DFT results

- tetragonal Cd₅S₄Se (I4/m, No. 87), -1% [001] uniaxial strain: DFT (r2SCAN) median of the energy distribution of optical transitions 4.883 eV, energy relative to the unstrained structure 0.824 meV per atom, uniaxial normal stress (compression negative) -1.110 GPa
- orthorhombic strontium hafnium selenide (Amm2, No. 38): DFT-PBEsol median of the energy distribution of optical transitions 2.867 eV